{"compound": "ZrMoSe4", "space_group": "Cm", "system": "sheet, 1 layer", "method": "r2SCAN+D3(BJ)", "formation energy [eV/atom]": -0.93}
{"compound": "KSrBr3", "space_group": "Cmcm", "method": "HISS+SOC", "calculated energy band gap [eV]": 5.90}
{"compound": "Ti5Ni4P4", "space_group": "P-1", "system": "neutral Ti vacancy (11-fold site), 26-atom cell, from the pure elements", "method": "hybrid DFT (HSE06)", "remark": "doubtful: it includes the strain energy of another functional's geometry", "formation energy E_f [eV]": 3.48}
{"compound": "Ca3Cu2O5", "space_group": "Immm", "method": "hybrid DFT (HSE06)", "D(E) averaged from about 0.4 eV below to about 0.4 eV above EF [states/eV per atom]": 0.149}
{"compound": "orthorhombic ZnTiO₃", "space_group": "Cmc2₁", "method": "MACE-MPA-0 (machine-learned potential)", "volume per atom [Å³ per atom]": 11.0}
{"compound": "Mg2GeO4", "space_group": "Fddd", "system": "(001) surface, 13.5 Å film", "method": "hybrid DFT (HSE06)", "electron affinity [eV]": 3.14}
{"compound": "tetragonal Ti₅Co₄Pd", "space_group": "P4/mmm", "system": "Ru replacing Co (13-fold site), substitution level 1/16", "method": "DFT (r2SCAN)", "remark": "doubtful", "total spin magnetic moment of the cell [Bohr magnetons]": 12.4}
{"compound": "tetragonal MgGa₂SnAs₄", "space_group": "I-42m", "system": "Tl replacing Ga, substitution level 1/8", "method": "AM05", "remark": "doubtful: it includes the strain energy of another functional's geometry", "energy of substitution [eV]": 0.95}
{"compound": "monoclinic Hg₂Zn₅S₄Se₃", "space_group": "Cm", "system": "neutral Hg vacancy (next to 1 S and 3 Se), 42-atom supercell, elemental reference states", "method": "DFT (LDA)", "remark": "doubtful: it includes the strain energy of another functional's geometry", "formation energy E_f [eV]": 1.53}
{"compound": "MnFe2Co3Ni6", "space_group": "P2/m", "system": "neutral Fe-on-Co antisite (next to 2 Co, 2 Fe, 2 Mn and 6 Ni), 24-atom cell", "method": "DFT (PBEsol)", "mean outward NN displacement Δr around the defect [Å]": 0.007, "largest atomic shift in the host crystal [Å]": 0.021}
{"compound": "Ru2Rh3CoAl6", "space_group": "Fmmm", "method": "DFT (r2SCAN)", "a [Å]": 5.918, "lattice constant b [Å]": 5.920, "lattice parameter c [Å]": 17.69}
{"compound": "hexagonal Mg₃Y₃Pd₂Au", "space_group": "P-62m", "method": "DFT (PBEsol)", "D(E) averaged from about 0.2 eV below to about 0.2 eV above EF [states/eV per atom]": 0.809}
{"compound": "orthorhombic Zn₂VO₄", "space_group": "Imma", "system": "Au replacing Zn (4-fold site), substitution level 1/8", "method": "r2SCAN+D3(BJ)-ATM", "total spin magnetic moment of the cell [Bohr magnetons]": 3, "largest local spin magnetic moment μ_spin [Bohr magnetons]": 0.718}
{"compound": "orthorhombic SnGeO₄", "space_group": "Cmmm", "method": "hybrid DFT (HSE06)", "calculated width of the largest electronic gap close to EF [eV]": 2.974, "calculated HOMO-LUMO gap [eV]": 2.974}
{"compound": "trigonal Al₆P₅Sb", "space_group": "P3m1", "method": "PET-MAD-S 1.6 (machine-learned potential)", "compression modulus [GPa]": 74}
{"compound": "orthorhombic Sr₂Ga₃", "space_group": "Cmcm", "method": "hybrid DFT (HSE06)", "remark": "doubtful: it includes the strain energy of another functional's geometry", "formation energy [eV/atom]": -0.48}